DFT results

| crystal | case | method | remark | q_Hf (IAO, ground state) [e] |
|---|---|---|---|---|
| amorphous HfO<sub>2</sub>/amorphous InGaZnO<sub>4</sub> heterostructure | Hf atom (bonded to 6 O at 1.98 to 2.34 Å; 2.3 Å from the defect's centre; 0.8 Å into the amorphous HfO2 from the interface) at an O vacancy (charge 0; 1.9 Å into the amorphous HfO2 from the interface) in a stack | hybrid DFT (HSE06) | one small model of the interface; includes a wider rearrangement of the stack; atoms move off their sites; the carrier is trapped on other atoms nearby | 1.50 |
| layer of (001)-oriented m-HfO<sub>2</sub> with an amorphous SiO<sub>2</sub> underlayer | Hf atom (bonded to 5 O at 1.92 to 2.18 Å; 3.6 Å from the defect's centre; 1.2 Å into the monoclinic HfO2 from the interface) at an O vacancy (charge +2; 3.4 Å into the monoclinic HfO2 from the interface) in a stack | hybrid DFT (HSE06) | one small model of the interface; atoms move off their sites; the defect has rebonded away from its first site | 1.60 |